Simulation summary

| Crystal | System | Method | Remark | Result |
|---|---|---|---|---|
| near-interfacial V_O defect with one N atom added, a-Al2O3 on a-InGaZnO4 | a-InGaZnO4 side of interface 1, d = 0.2 Å | HISS | one site in one model; a metastable level in HSE06; the glass itself may hold the carrier; includes a wider rearrangement of the stack; the same calculation in HSE06 missed its lab check | transition level above valence band of amorphous InGaZnO4 (+2/+1) 3.40 eV |
| an O vacancy near the interface of amorphous SiO2 on amorphous InGaZnO4 | 3.1 Å into the amorphous InGaZnO4 from interface 2, at a site bonded to 1 Ga + 1 In + 1 Zn | hybrid DFT (HSE06) | one site in one model; the glass itself may hold the carrier; not converged with the cell's size; a lower structure may be missing; this method missed its lab check | transition level above valence band of amorphous InGaZnO4 (+2/0) 2.35 eV; transition level below conduction band of amorphous InGaZnO4 (+2/0) 0.27 eV; transition level above valence band of amorphous SiO2 (+2/0) 3.52 eV; transition level below conduction band of amorphous SiO2 (+2/0) 3.95 eV |
| near-interfacial O_i defect in an a-HfO2/a-InGaZnO4 stack | z = 1.4 Å into a-InGaZnO4 (z = 0 at interface 1), nearest bonded atoms 1 O at q = +2, 1 Ga and 3 Zn at q = -2 | HISS | one site in one model; a metastable level in HSE06; includes a wider rearrangement of the stack; the defect moves or rebonds away from this site; the same calculation in HSE06 missed its lab check | transition level above valence band of amorphous InGaZnO4 (-1/-2) 2.38 eV |